First-principles data

According to ωB97M-V//PBE0-D3(BJ), the gas-phase reaction SiMe3(NHiPr) → SiHMe3 + HN=CMe2 (remark: not checked against measurements) has an activation enthalpy at 298 K (one step) of 313.7 kJ/mol, a Gibbs energy of activation at 298 K and 1 bar (one step) of 319 kJ/mol, a Gibbs energy of activation at 500 K and 1 bar (one step) of 322 kJ/mol and a Gibbs energy of activation at 700 K and 1 bar (one step) of 324 kJ/mol.
At the r2SCAN on r2SCAN+rVV10 geometries level, a surface Si atom (bonded to H, Si and Ge, and to Cl of the adsorbate; level with the adsorbate-free surface's top heavy atom) beside reacted GeCl4 (split into Cl3Ge (on Ge) and Cl (on Si)) on H-terminated Si0.5Ge0.5(100)-(2×1) (one H per dimer atom) (areal coverage of 0.82 per square nanometer) (remark: one random arrangement of the alloy; other products may be lower) shows a Bader charge of Si (ground state) of 1.36 e and a Bader charge of Si (with the core hole, counting its charge) of 0.43 e.
At the B2GP-PLYP-D3(BJ)//ωB97X-D3(BJ) level, gaseous CuO (name: copper monoxide) (remark: not checked against measurements; lacks the spin-orbit correction) shows a vertical electron affinity of 1.88 eV.
At the r2SCAN-D4//ωB97X-D3(BJ) level, dissociative electron attachment to gas-phase RuH4 yielding H⁻ and RuH3 (remark: not checked against measurements) shows a thermochemical threshold energy at 0 K of 2.20 eV.
At the CCSD(T)//PBE0-D3(BJ) level, the gas-phase reaction AsH3 + HF → AsH2F + H2 shows a reaction enthalpy at 298 K of 32.2 kJ/mol.
According to HISS, extra H atom at an interstitial site near the amorphous Al2O3/amorphous InGa3Zn2O8 interface (depth of 3.0 Å in amorphous InGa3Zn2O8 from interface 2, 1 O neighbor(s) in charge state +1, 1 Ga and 1 In neighbor(s) in charge state -1) (remark: one site in one model; one charge is only metastable; its depth differs with its charge; the same calculation in HSE06 missed its lab check) has a transition level above valence band of amorphous InGa3Zn2O8 (+1/0) of 7.86 eV.
At the RPBE + harmonic transition-state theory on rescaled r2SCAN geometries and vibrations level, H diffusing interstitially in CW in P-6m2 (tunneling neglected, along the fastest direction [001], p(H2) = 1 bar, assuming a dilute solution and no compound formation) (remark: not checked against measurements) shows a log10 of the permeability in atoms/(m s) (100 °C) of 0.7, a log10 of the permeability in atoms/(m s) (400 °C) of 9.3 and a log10 of the permeability in atoms/(m s) (800 °C) of 13.3.
At the unimolecular rate theory on r2SCAN-D4//PBE0-D3(BJ) level, gaseous CHCCHO (at 10 Pa with 100 Pa N2 as the bath gas) (remark: the same calculation in ωB97M-V missed its lab check on main-group rates; faster routes may be missing) shows a log10 of an upper bound on the total one-step unimolecular decomposition rate in s⁻¹ (100 °C) of -30.1, a log10 of an upper bound on the total one-step unimolecular decomposition rate in s⁻¹ (200 °C) of -20.7, a log10 of an upper bound on the total one-step unimolecular decomposition rate in s⁻¹ (300 °C) of -14.6, a log10 of an upper bound on the total one-step unimolecular decomposition rate in s⁻¹ (400 °C) of -10.4 and a temperature at which an upper bound on the total one-step unimolecular decomposition rate reaches 0.01 s⁻¹ of 785 °C.